Within PBE0-D3(BJ)//ωB97X-D3(BJ), dissociative electron ionisation of isolated Ga(NH3) (products: Ga, NH3⁺, 2 e⁻) (remark: not checked against measurements) is found to have a thermochemical threshold energy at 0 K of 10.42 eV.
MoCl5 adsorbed on a full inhibitor layer of acetic acid (bound by AcOH + OH* → C2H3O2* + H2O; 5.7 per nm²), less one molecule per cell, on native cobalt oxide, modelled as wurtzite CoO(0001) with 5.7 bridging OH/nm² (1.40 nm² surface unit cell) was studied in transition-state theory on optB88-vdW//r2SCAN+rVV10 (remark: not checked against measurements; it binds more strongly between the inhibitors; this method nearly closes the oxide's gap; with estimated vibrations), where its Arrhenius activation energy of molecular desorption (400 °C) equals 1.38 eV, its log10 of the rate constant of molecular desorption in s⁻¹ (250 °C) equals 3.8, its log10 of the rate constant of molecular desorption in s⁻¹ (400 °C) equals 6.7 and its log10 of the rate constant of molecular desorption in s⁻¹ (550 °C) equals 8.6.
An Al atom (bonded to 5 O at 1.79 to 2.05 Å; 5.5 Å into the amorphous Al2O3 from the electrode's outer plane) in a stack of amorphous Al2O3 between W(110) electrodes was studied in r²SCAN (remark: one small model of the interface; the stack has a lower, rebuilt form), where its Bader charge of Al (ground state) equals 2.58 e and its gain of electrons on the atom with a core hole (in the bands within about 1 eV of the Fermi level) equals 0.12.
Within rev-vdW-DF2//r2SCAN+rVV10, the etch step (*O)SiF3 + HF(g) + HF(g) → *OH + HF(g) + SiF4(g) (HF breaking the last Si-O back bond, with a second HF as the proton's relay; once the site has reacted with 2 HF) on a-SiO2, surface OH number density = 4.1 per nm² (starting geometry around one Si atom: Si-F bonds of 1.56, 1.57 and 1.57 Å, Si-O bond of 1.60 Å, in a cell of 1.45 nm²) (remark: r2SCAN+rVV10 missed its lab check on barriers; a better way to the gas may need less; a higher saddle may lie on the way; one patch of a glass that a learned potential made; one site of one small amorphous model; the surface is metastable, as it has a lower form) is found to have an overall barrier (largest rise from any state to a later one, desorption included) of 0.88 eV.
Within r2SCAN (VASP), Ru-site Cd at the (111) ISF in Ru (Fm-3m, No. 225) is found to have a Bader charge of Cd (on the site nearest the fault plane) of 0.3 e, a shortest Cd-Ru distance (on the site nearest the fault plane) of 2.723 Å, a displacement of Cd off its site (on the site nearest the fault plane) of 0.08 Å, a Bader charge of Cd (far from the fault) of 0.3 e, a shortest Cd-Ru distance (far from the fault) of 2.765 Å and a displacement of Cd off its site (far from the fault) of 0.00 Å.
Within ωB97M-V//ωB97X-D3(BJ), the gas-phase dissociative electron attachment e⁻ + ZnMeI → ZnI⁻ + CH3 (remark: not checked against measurements) is found to have a thermochemical threshold energy at 0 K of 0.75 eV.
Al (Fm-3m, No. 225) ((111)[11-2] shear with a fixed superimposed hydrostatic pressure of 4 GPa, other stresses relaxed to their hydrostatic values, stress and strain in excess of the hydrostatic preload) was studied in r²SCAN (remark: past the first instability in r2SCAN), where its strain enthalpy (at 17.5% shear strain) equals 51.9 meV/atom, its strain enthalpy (at 21% shear strain) equals 67.5 meV/atom and its strain enthalpy (at 24.5% shear strain) equals 82.1 meV/atom.
An O atom (bonded to 1 In, 1 Ga and 1 Zn at 1.79 to 2.03 Å) in amorphous indium gallium zinc oxide with an atomic ratio of In:Ga:Zn = 4:2:3 (undefected host, quenched structure no. 4) was studied in r2SCAN with semicore states (remark: such values missed their lab check; a learned potential made the glass), where its quadrupole coupling C_Q of ¹⁷O equals 3.58 MHz.
Mg on Ga's site next to a vacancy of O in beta-Ga2O3 (C2/m) (charge 0, spin 1/2, on the O site with 3 Ga at a mean 1.91 Å and the Ga site with 6 O at a mean 2.00 Å, about C1 symmetry, nucleus: Ga with 5 O at 1.91 to 1.98 Å, 3.52 Å from the atom with the most spin) was studied in r2SCAN on HSE06 geometries (remark: this charge is never the stable one; the isotropic part lacks core polarization; in a test radical the isotropic part was over 25% off the all-electron value), where its isotropic ⁶⁹Ga hyperfine coupling a equals 91.7 MHz and its axial ⁶⁹Ga hyperfine coupling b (A∥ = a + 2b) equals 7.10 MHz.
A Zr atom (bonded to 7 O at 2.08 to 2.40 Å; 6.0 Å into the amorphous ZrO2 from the interface) in a stack of a-ZrO2 on a-Al2O3 was studied in HSE (remark: one small model of the interface), where its intrinsic-atomic-orbital (IAO) charge of Zr (ground state) equals 1.59 e.
Within PBEsol ΔSCF on r2SCAN geometries, the O vacancy in wurtzite BeO (charge +2, atom: O with 4 Be at 1.55 to 1.69 Å, 2.7 Å from the defect) (remark: such values missed their lab check) is found to have a core-level O 1s binding-energy shift (relative to the perfect crystal) of 1.47 eV.
polar orthorhombic Hf0.5Zr0.5O2 (space group 29) with cation-site La at 6.25% and compensating O vacancies on 1.56% of the O sublattice ((001) layer under equibiaxial strain of -3%, one Hf15Zr15La2O63 special quasi-random cell, domain-wall-free switching through Pbcm with oxygen displaced across the cation layers) was studied in r²SCAN (remark: not checked against measurements), where its switching barrier equals 114.3 meV per formula unit, its energy of the reversed state relative to the start, with the dopants left in place equals 5.8 meV per formula unit and its spontaneous polarization (half the charge switched along c) equals 63.4 μC/cm².